Ge3Te4 (R-3m) by BEEF-vdW => formation energy from the elements -0.03 eV/atom